Q: What does CCSD(T)//ωB97X-D3(BJ) give for the gas-phase dissociative electron attachment e⁻ + SbO(OH) → Sb(OH) + O⁻ (remark: not checked against measurements)?
A: The thermochemical onset at 0 K is 3.48 eV.

Q: What does r2SCAN-D4//ωB97X-D3(BJ) give for the gas-phase ion-pair formation e⁻ + AlH2(OEt) → AlH2⁻ + OEt⁺ (rearranged) + e⁻ (remark: not checked against measurements)?
A: The thermochemical onset at 0 K is 10.14 eV.

Q: What does ωB97M-V//ωB97X-D3(BJ) give for F atom elimination from CF3CF2CHF2 upon gas-phase electron capture to leave the CHF2CFCF3⁻ anion (parent molecule: 1,1,1,2,2,3,3-heptafluoropropane) (remark: not checked against measurements)?
A: The thermochemical onset at 0 K is 2.62 eV.

Q: What does CCSD(T)//ωB97X-D3(BJ) give for fragmentation of a free Sn(SH) molecule into Sn⁺ + SH⁻ by inelastic electron scattering (remark: not checked against measurements)?
A: The thermochemical onset at 0 K is 7.82 eV.

Task: estimate the ωB97M-V//ωB97X-D3(BJ) result for dissociative ionization of gaseous Mo(CO)4(NH3) by electron impact to give Mo(CO)4 + NH3⁺ + 2 e⁻ (remark: not checked against measurements).
Answer: thermochemical onset at 0 K 11.34 eV

Task: estimate the ωB97M-V//ωB97X-D3(BJ) result for the reaction RuH2(PF3)2(g) + e⁻ → RuH(PF3)2⁺(g) + H(g) + 2e⁻ (remark: not checked against measurements).
Answer: thermochemical onset at 0 K 10.11 eV

Q: What does PBE0-D3(BJ)//ωB97X-D3(BJ) give for the gas-phase ion-pair formation e⁻ + Pt(CO)2(PF3) → Pt(CO)(PF3)⁻ + CO⁺ + e⁻ (remark: not checked against measurements)?
A: The thermochemical onset at 0 K is 14.20 eV.

Q: What does PBE0-D3(BJ)//ωB97X-D3(BJ) give for the reaction SiH2(CO)(g) + e⁻ → SiH(CO)⁺(g) + H⁻(g) + e⁻ (remark: not checked against measurements)?
A: The thermochemical onset at 0 K is 10.62 eV.

Q: What does B2GP-PLYP-D3(BJ)//ωB97X-D3(BJ) give for the gas-phase dissociative electron attachment e⁻ + SnH3Et → SnH3 + C2H5⁻ (remark: not checked against measurements)?
A: The thermochemical onset at 0 K is 3.06 eV.

Task: estimate the ωB97M-V//ωB97X-D3(BJ) result for the production of SiH3⁻ plus Sb(SiH3) by dissociative attachment of a free electron to vapor-phase Sb(SiH3)2 (remark: not checked against measurements).
Answer: thermochemical onset at 0 K 0.95 eV

Q: What does ωB97M-V//ωB97X-D3(BJ) give for the gas-phase dissociative electron attachment e⁻ + Mo(PhEt)(CO) → Mo(CO)⁻ + PhEt (PhEt: ethylbenzene) (remark: not checked against measurements; the double hybrid and the other functionals disagree; a ground state's spin is unsure; spin-contaminated)?
A: The thermochemical onset at 0 K is 1.93 eV.

Q: What does B2GP-PLYP-D3(BJ)//ωB97X-D3(BJ) give for the gas-phase dissociative ionization e⁻ + GaF3(CO) → GaF2(CO)⁺ + F + 2 e⁻ (remark: not checked against measurements)?
A: The thermochemical onset at 0 K is 13.52 eV.

Q: What does CCSD(T)//ωB97X-D3(BJ) give for the gas-phase ion-pair formation e⁻ + TiCl(OMe)2 → Ti(OMe)2⁺ + Cl⁻ + e⁻ (remark: not checked against measurements)?
A: The thermochemical onset at 0 K is 7.85 eV.

Q: What does r2SCAN-D4//ωB97X-D3(BJ) give for the gas-phase ion-pair formation e⁻ + OMCTS → C8H23O4Si4⁺ (SMILES [CH2][Si]1(C)O[Si](C)(C)O[Si](C)(C)O[Si](C)(C)O1) (rearranged) + H⁻ + e⁻ (parent molecule: octamethylcyclotetrasiloxane) (remark: not checked against measurements)?
A: The thermochemical onset at 0 K is 8.90 eV.

Task: estimate the B2GP-PLYP-D3(BJ)//ωB97X-D3(BJ) result for Br atom elimination from SeOBr2 upon gas-phase electron capture to leave the SeOBr⁻ anion (remark: not checked against measurements; a ground state's spin is unsure).
Answer: thermochemical onset at 0 K -0.61 eV

Task: estimate the ωB97M-V//ωB97X-D3(BJ) result for the gas-phase dissociative ionization e⁻ + RuCpEt → RuEt + Cp⁺ + 2 e⁻ (remark: not checked against measurements; a species has a lower, rearranged form).
Answer: thermochemical onset at 0 K 12.54 eV

Task: estimate the CCSD(T)//ωB97X-D3(BJ) result for dissociative electron ionisation of an isolated NiI(NH2) molecule giving neutral Ni(NH2), I⁺ and 2 outgoing electrons (remark: not checked against measurements; includes a large, rough spin-orbit shift; spin-contaminated).
Answer: thermochemical onset at 0 K 13.20 eV

Task: estimate the ωB97M-V//ωB97X-D3(BJ) result for the gas-phase dissociative ionization e⁻ + SiF3(StBu) → SiF3 + StBu⁺ (rearranged) + 2 e⁻ (remark: not checked against measurements).
Answer: thermochemical onset at 0 K 10.45 eV

Q: What does PBE0-D3(BJ)//ωB97X-D3(BJ) give for the gas-phase dissociative ionization e⁻ + Hf(SiMe3)Cl3 → HfCl3 + SiMe3⁺ + 2 e⁻ (remark: not checked against measurements)?
A: The thermochemical onset at 0 K is 8.89 eV.

Task: estimate the r2SCAN-D4//ωB97X-D3(BJ) result for dissociative attachment of a free electron to an isolated CrS molecule to form Cr⁻ and S (remark: not checked against measurements).
Answer: thermochemical onset at 0 K 3.02 eV

Task: estimate the CCSD(T)//ωB97X-D3(BJ) result for the gas-phase dissociative electron attachment e⁻ + TiCl(OMe)2 → Ti(OMe)2 + Cl⁻ (remark: not checked against measurements).
Answer: thermochemical onset at 0 K 1.48 eV

Q: What does ωB97M-V//ωB97X-D3(BJ) give for dissociative electron capture by Pd(OAc) in the gas phase to form Pd⁻ and OAc (remark: not checked against measurements)?
A: The thermochemical onset at 0 K is 2.60 eV.

Q: What does ωB97M-V//ωB97X-D3(BJ) give for the gas-phase dissociative ionization e⁻ + ZnEt2(NCMe) → ZnEt(NCMe) + C2H5⁺ + 2 e⁻ (NCMe: acetonitrile) (remark: not checked against measurements)?
A: The thermochemical onset at 0 K is 10.92 eV.

Task: estimate the ωB97M-V//ωB97X-D3(BJ) result for the production of SiH3⁻ plus Si2H5 by dissociative attachment of a free electron to vapor-phase Si3H8 (remark: not checked against measurements).
Answer: thermochemical onset at 0 K 1.78 eV